formula  symmetry  case  method  remark  result
4H-carborundum  P63mc  arsenic-vacancy pair (As_Si–V_C), hexagonal-site C plus hexagonal-site Si, spin moment 1 μB at q = +2, 0 μB at q = +1  r2SCAN + one-dimensional multiphonon theory with HSE06 coupling  other routes probably dominate; depends on where the coupling is taken; such values missed their lab check badly, and real capture can be far faster  hole capture cross section by direct multiphonon emission at 300 K for the defect in charge state +1 1.2e-19 cm²
As atom with a dangling bond and two back bonds to Ga near the boundary between Al2O3 and As-terminated (001) GaAs  -  0.7 Å into the GaAs from interface 1, the upper As-terminated (001) face of GaAs against Al2O3, total charge 0, reaction: among the atoms of As• + H2O, a step that breaks O-H and forms As-H and Al-O  r2SCAN + transition-state theory with a kT/h prefactor  one path at one site in one model; a more direct path may be much lower; the reactants have a lower arrangement; not checked against measurements  log10 of the zero-point-energy-corrected forward reaction frequency in Hz (s⁻¹) at 125 °C 10.5; log10 of the zero-point-energy-corrected forward reaction frequency in Hz (s⁻¹) at 400 °C 11.7